Simulation summary

MnPtSi2 (P21) by GGA-PBEsol => DOS within ~0.2 eV of EF 0.311 states/eV per atom, spin polarization around the Fermi energy -37.62 %, largest local spin magnetic moment μ_spin 1.118 Bohr magnetons
TiFe3Al2 (P4/mmm), -2.4% biaxial strain in the (001) plane by GGA-PBEsol => DOS within ~0.2 eV of EF 0.959 states/eV per atom, spin polarization around the Fermi energy -50.19 %, largest local spin magnetic moment μ_spin 0.933 Bohr magnetons, magnetocrystalline anisotropy energy (MAE, easy axis positive) 0.002 meV/atom, magneto-crystalline anisotropy energy (MAE) per volume (positive values favour an easy axis) 0.024 MJ/m³, orbital moment of the most magnetic element 0.026 Bohr magnetons